DFT results

Task: estimate the DFT-PBEsol result for HfBa2S2Se2 (I4/mmm) (+2.4% (001) biaxial strain).
Answer: calculated smallest direct gap 0.573 eV

Task: estimate the vdW-DF3-opt1 result for Zn3Hg2MgTe6 (P3m1) (ε_[0001] = -2.4%, uniaxial).
Answer: calculated smallest direct gap 0.290 eV

Task: estimate the M05-2X result for SnMg3Se4 (Cmmm).
Answer: calculated smallest direct gap 4.275 eV

Task: estimate the DFT (LDA) result for AlGaBeSe4 (I-4) (+1.6% (001) biaxial strain).
Answer: calculated smallest direct gap 1.489 eV